Computed values

crystal, space group, system, theory, result
InAl2NAs2, P3m1, +1.5% biaxial strain in the (0001) plane, vdW-DF3-opt2, V/N 20.9 A^3/atom
PbSi7C8, R3m, -, PET-OMat-S+D3(BJ) (machine-learned potential), "min. optical phonon freq. at Γ (imag. as negative) 55.47 1/cm; lattice thermal conductivity at 300 K, averaged over x, y and z 116.9 W/(m·K); phonon thermal conductivity κ_ph in the plane normal to c at 300 K 161.9 W/(m·K); lattice thermal conductivity in the c direction at 300 K 27.00 W/(m·K); mean κ_lat of the monoisotopic crystal at T = 300 K 128.5 W/(m·K)"
TaPtNi2, I4/mmm, -, PBEsol, elastic tensor component C13 198.2 GPa; elastic tensor component C33 335.1 GPa; elastic tensor component C44 143.7 GPa; Poisson's ratio (Voigt–Reuss–Hill average) 0.317; aggregate compressional wave velocity V_P 5.090 km s⁻¹; polycrystalline shear wave velocity 2.636 km s⁻¹
TaPt, P4/nmm, -, r2SCAN, mass density 18.69 g/cm³; mean nearest-neighbour (NN) spacing 2.691 angstrom; a-axis lattice constant 3.344 angstrom; lattice constant c 5.975 angstrom; avg. NN distance at the Pt site (14 neighbors) 2.971 angstrom